| crystal | case | method | remark | initial-state contribution to the O 1s core-level shift relative to O bonded to 2 H in gas-phase H$_{2}$O [eV] |
|---|---|---|---|---|
| α-cristobalite SiO2(101) with 4.9 OCH3 per nm² | O atom (in HO2; bonded to H and O; donating an H bond to O) of reacted O2 (turned into HO2 (with H from the slab, on C)), coverage 0.61 per nm² | r²SCAN ΔSCF on r²SCAN+rVV10 geometries | not checked against measurements; other products may be lower | 0.85 |